Simulation summary

GaN, interstitial Au atom, charge +2, spin 1/2, about Cs symmetry, nucleus: Ga with 4 N at 1.95 to 1.98 Å, 2.75 Å from the atom with the most spin / PBEsol on HSE06 geometries (remark: the isotropic part lacks core polarization) / ⁶⁹Ga isotropic hyperfine coupling -5.77 MHz / axial hyperfine coupling constant b of ⁶⁹Ga (with A∥ = a + 2b) 0.72 MHz
gas-phase dissociative ionization e⁻ + MgCp(tBu) → MgCp⁺ + tBu + 2 e⁻ / ωB97M-V//ωB97X-D3(BJ) (remark: not checked against measurements) / E_th (thermochemical, 0 K) 8.63 eV
gaseous GaMe2(SiH3), name: dimethyl(silyl)gallium / G0W0@ωB97X-D3(BJ)//ωB97X-D3(BJ) (remark: not checked against measurements) / BE of occupied level 8 (levels counted from the highest, degeneracies grouped) 25.7 eV
Ir (Fm3̄m), cleavage fracture on a (111) plane decorated with Cr_Ir substitutional defects, 3.91 Cr atoms/nm² (1 per 4 primitive in-plane cells), charge-neutral supercell, cleavage plane between atomic layers 2.22 Å apart, Cr in the crystal prior to cleavage / r2SCAN (remark: r2SCAN probably overstates the clean faces' magnetism) / Cr Bader charge 1.14 e / minimum Cr-Ir distance 2.7 Å / atomic magnetic moment of chromium 2.38 μB / expansion perpendicular to the sheet 0.01 Å
gaseous GaCl3(PH3), name: trichloro(phosphine)gallium / binary-encounter-Bethe (BEB) theory on G0W0 levels//ωB97X-D3(BJ) (remark: not checked against measurements) / k_ion (Maxwellian electrons, k_BT = 2 eV) 3.7e-16 m³/s / k_ion (Maxwellian electrons, k_BT = 3 eV) 3.5e-15 m³/s / k_ion (Maxwellian electrons, k_BT = 5 eV) 2.4e-14 m³/s / k_ion (Maxwellian electrons, k_BT = 10 eV) 1.3e-13 m³/s
bare Ge(100) p(2×2) surface with tilted dimers, surface Ge atom (bonded to H and 3 Ge; 0.4 Å below the adsorbate-free surface's top heavy atom) beside the adsorbed product of the step N2H4 → NHNH2* + H* (N2H4 dissociates at a bond to H), adsorbate coverage of 0.78 per nm² / PBEsol ΔSCF on r2SCAN+rVV10 geometries (remark: a 3p hole stands in for the 3d one; the product may have lower forms) / BE(Ge 3d5/2) relative to E_vac of the surface prior to adsorption (single-line experimental calibration) 33.63 eV / Ge 3d5/2 CLS relative to the substrate component -0.19 eV
InP (F-43m) with F on 3.12% of the P sites (6.1×10²⁰ cm⁻³), periodic array of neutral dopants, at the undoped r2SCAN+rVV10 lattice, site symmetry mm2, no spin-orbit coupling / TASK on r2SCAN geometries (remark: not checked against measurements; another form is close in energy, and other methods may prefer it; one dopant per cell can't show mixed charge states) / ratio of free-carrier concentration in the host bands to dopant concentration 0.00
polar o-Hf₀.₅Zr₀.₅O₂ co-doped on the cation sublattice with Ga (3.12%) and P (3.12%), zero pressure, one Hf₁₅Zr₁₅GaPO₆₄ SQS / r2SCAN+rVV10 / effective coordination of Ga atoms 5.0 / mean bond length at Ga sites 1.992 Å / effective coordination of Hf atoms 6.5 / mean bond length at Hf sites 2.119 Å / effective coordination of Zr atoms 6.5 / mean bond length at Zr sites 2.138 Å